WZ aluminum arsenide
functional: SCAN
computed band gap: 2.07 eV
experiment: AlAs (cubic, F-43m): band gap = 2.16 eV (indirect)